DFT-PBEsol run on CsLuO2 (P63/mmc), temperature: 300 finished: average lattice thermal conductivity of the isotopically pure crystal at 300 K (BTE, PBEsol) = 7.17 W/(m K), average relative phonon linewidth at 300 K (PBEsol) = 2.9 %, mean free path at which the normalised cumulative κ_ph reaches 0.5 at 300 K in PBEsol BTE calculations = 21.8 nm